Task: estimate the RPA, on RPBE's structures result for the (0001) surface of NiGaGe in R-3m.
Answer: CO adsorption energy E_ads calculated within the random-phase approximation (RPA) -0.28 eV

Task: estimate the RPA, on RPBE's structures result for the Ir2PtTi2Zn (311) surface in Cmmm.
Answer: CO adsorption energy E_ads calculated within the random-phase approximation (RPA) -1.18 eV

Task: estimate the RPA, on RPBE's structures result for the Al2Rh3Ti (010) surface in Immm.
Answer: CO adsorption energy E_ads calculated within the random-phase approximation (RPA) -1.34 eV

Q: What does RPA, on RPBE's structures give for the Al2InRh3 (001) surface in P4/mmm (sites: 2)?
A: The CO adsorption energy E_ads calculated within the random-phase approximation (RPA) is -0.44 eV.

Q: What does RPA, on RPBE's structures give for the InNi3Se2Sn (0001) surface in R-3m (sites: 2)?
A: The CO adsorption energy E_ads calculated within the random-phase approximation (RPA) is -0.18 eV.